Simulation summary

gas-phase reaction [AlCl2(OAc)]2 → 2 AlCl2(OAc)
functional: ωB97M-V//PBE0-D3(BJ)
remark: not checked against measurements
Gibbs free energy of reaction at 700 K and 1 bar: 17 kJ/mol

the gas-phase reaction TaF5(NH3) → TaF5 + NH3
functional: ωB97M-V//PBE0-D3(BJ)
remark: not checked against measurements
Gibbs free energy of reaction at 700 K and 1 bar: 36 kJ/mol